DFT results

DFT-r2SCAN predicts that Nb3In (Pm-3n) (r2SCAN structure) (remark: the lattice has imaginary phonons at 295 K in one or more functionals) has an average Fermi velocity of 2.95 ×10⁵ m/s.
DD-r2SCAN predicts that the N$_{O}$ defect in ZnO (total spin moment of 2 μB in the +1 charge state and 1 μB in the 0 charge state) (remark: one charge is never the lowest (negative U)) has a charge-state transition level (+/0) referenced to the VBM of 0.83 eV and a charge-state transition level (+/0) under the CBM of 2.52 eV.